According to WC, a neutral Cu-on-Se antisite defect (Cu_Se) in tetragonal Sr2Cu2SSeF2 (P4mm, no. 99) (32-atom simulation cell, with respect to the elemental phases) (remark: doubtful: it includes the strain energy of another functional's geometry) has a defect formation enthalpy ΔHf of 4.03 eV. At the MACE-MPA-0 (machine-learned potential) level, a neutral P-on-Nb antisite defect (P_Nb) (site 2 of 5) in monoclinic Ta3Nb5P8 (Cm, no. 8) (32-atom simulation cell, with respect to the elemental phases) shows a defect formation enthalpy ΔHf of 3.23 eV. According to r²SCAN+D3(BJ), a neutral Mg vacancy (site 5 of 5) in Mg14InBi (P4/mmm) (32-atom cell, from the pure elements) (remark: doubtful: it includes the strain energy of another functional's geometry) has a defect formation enthalpy ΔHf of 0.76 eV. According to MACE-MPA-0+D3(BJ) (machine-learned potential), a neutral native S interstitial (S_i) in trigonal Hf4TiS10 (P-3m1, no. 164) (45-atom simulation cell, with respect to the elemental phases) has a defect formation enthalpy ΔHf of 1.13 eV. According to MACE-MPA-0 (machine-learned potential), a neutral Au vacancy defect (Vac_Au) (4-fold site) in tetragonal YAu2GaAl (P4/nmm, no. 129) (30-atom simulation cell, with respect to the elemental phases) has a defect formation enthalpy ΔHf of 0.97 eV. At the SG4 level, a neutral vanadium vacancy defect (Va_V) (site 2 of 5) in orthorhombic V12MnAl3 (Pmmm, no. 47) (32-atom simulation cell, with respect to the elemental phases) (remark: doubtful: it includes the strain energy of another functional's geometry) shows a defect formation enthalpy ΔHf of 2.36 eV. At the HSE06 level, a neutral P-on-Zn antisite in Zn2PBr (P-4m2) (32-atom cell, from the pure elements) (remark: doubtful: it includes the strain energy of another functional's geometry) shows a defect formation enthalpy ΔHf of 2.06 eV. At the GAM level, a neutral native Hf interstitial (Hf_i) in rhombohedral Hf6C5 (R-3m, no. 166) (33-atom host supercell, C-rich regime) (remark: doubtful: it includes the strain energy of another functional's geometry) shows a defect formation enthalpy ΔHf of 3.35 eV. At the PBEsol level, a neutral Ga-on-vanadium antisite defect (Ga_V) in tetragonal VCuGa2 (P4/mmm, no. 123) (32-atom simulation cell, with respect to the elemental phases) shows a defect formation enthalpy ΔHf of 2.29 eV. At the HSE06 level, a neutral Zn vacancy defect (Vac_Zn) in cubic HfZrZn4 (F-43m, no. 216) (24-atom simulation cell, with respect to the elemental phases) (remark: doubtful: it includes the strain energy of another functional's geometry) shows a defect formation enthalpy ΔHf of 1.76 eV. At the PBEsol level, a neutral Hf vacancy in Sr4HfO6 (R-3c) (44-atom cell, from the pure elements) shows a defect formation enthalpy ΔHf of 14.27 eV. According to SOGGA, a neutral In vacancy in TlSe-type InGaSe2 (I4/mcm) (32-atom cell, from the pure elements) (remark: doubtful: it includes the strain energy of another functional's geometry) has a defect formation enthalpy ΔHf of 1.10 eV. According to HSE06, a neutral Ga vacancy defect (Vac_Ga) (4-fold site) in tetragonal Ca2Ir4Ga3Al (P-4m2, no. 115) (30-atom simulation cell, with respect to the elemental phases) (remark: doubtful: it includes the strain energy of another functional's geometry) has a defect formation enthalpy ΔHf of 2.39 eV. According to LDA, a neutral S vacancy defect (Vac_S) (next to 2 Ti and 1 W) in orthorhombic Ti2WMoS8 (Pmm2, no. 25) (24-atom simulation cell, with respect to the elemental phases) (remark: doubtful: it includes the strain energy of another functional's geometry) has a defect formation enthalpy ΔHf of 2.06 eV. According to vdW-DF-cx, a neutral Sc vacancy defect (Vac_Sc) in tetragonal ScSbO4 (I41md, no. 109) (24-atom simulation cell, with respect to the elemental phases) (remark: doubtful: it includes the strain energy of another functional's geometry) has a defect formation enthalpy ΔHf of 14.74 eV. At the PET-OMat-S (machine-learned potential) level, a neutral Nb-on-Ta antisite (site 2 of 4) in Ta5Nb2MoC8 (C2/m) (32-atom cell, from the pure elements) shows a defect formation enthalpy ΔHf of 0.22 eV. At the r²SCAN+SOC level, a neutral I vacancy defect (Vac_I) in tetragonal Cs2TcBr4I2 (I4/mmm, no. 139) (36-atom simulation cell, with respect to the elemental phases) (remark: doubtful: it includes the strain energy of another functional's geometry) shows a defect formation enthalpy ΔHf of 0.93 eV. At the SG4 level, a neutral Ge-on-Se antisite defect (Ge_Se) (site 3 of 5) in monoclinic Ge8SSe7 (Cm, no. 8) (32-atom simulation cell, with respect to the elemental phases) (remark: doubtful: it includes the strain energy of another functional's geometry) shows a defect formation enthalpy ΔHf of 1.91 eV. According to MACE-MPA-0 (machine-learned potential), a neutral Pd vacancy defect (Vac_Pd) in hexagonal YPd2Al3 (P6/mmm, no. 191) (54-atom simulation cell, with respect to the elemental phases) has a defect formation enthalpy ΔHf of 2.36 eV. At the MACE-MPA-0 (machine-learned potential) level, a neutral Pd-on-Au antisite defect (Pd_Au) in orthorhombic Fe2Pd5Au (Pbam, no. 55) (32-atom simulation cell, with respect to the elemental phases) shows a defect formation enthalpy ΔHf of -0.14 eV. At the r²SCAN level, a neutral Se vacancy defect (Vac_Se) (site 2 of 2) in triclinic Pb6S2Se3Te (P-1, no. 2) (36-atom simulation cell, with respect to the elemental phases) shows a defect formation enthalpy ΔHf of 2.43 eV. According to PBEsol, a neutral Ir vacancy in CaIr4Si2 (P42/mnm) (28-atom cell, from the pure elements) has a defect formation enthalpy ΔHf of 1.89 eV. At the HSE06 level, a neutral Se vacancy defect (Vac_Se) (4-fold site) in rhombohedral ScZr4Se8 (R-3m, no. 166) (26-atom simulation cell, with respect to the elemental phases) (remark: doubtful: it includes the strain energy of another functional's geometry) shows a defect formation enthalpy ΔHf of 3.96 eV. According to rev-vdW-DF2, a neutral Te vacancy defect (Vac_Te) (site 5 of 5) in triclinic Cd4Hg3Se2Te5 (P1, no. 1) (28-atom simulation cell, with respect to the elemental phases) has a defect formation enthalpy ΔHf of 1.45 eV.